First-principles data

DFT-r2SCAN predicts that Cu7Mg3Si4 (C2/m, #12) has an avg. Bader vol. (Mg) of 5.9 Å3, an avg. Bader vol. (Cu) of 15.0 Å3 and an avg. Bader vol. (Si) of 18.9 Å3. DFT-r2SCAN gives MnFe15 (Pm-3m) a shear modulus of 71.7 GPa, an elastic modulus of 188 GPa, a Poisson coefficient of 0.31, a mass per unit volume of 7.87 g/cm^3, a bulk modulus under hydrostatic loading of 163 GPa and an elastic anisotropy index Aᵁ of 1.3. DFT-r2SCAN gives Pd5ScZn4 (P4/mmm, #123) a Sc 3d projected DOS at the Fermi level (states/eV per Sc atom) of 0.46, a Pd 4d projected DOS at the Fermi level (states/eV per Pd atom) of 0.14 and a Zn 3d projected DOS at the Fermi level (states/eV per Zn atom) of 0.006. r2SCAN+rVV10 gives SrYCuTe3 (P21/m) an incompressibility of 41 GPa.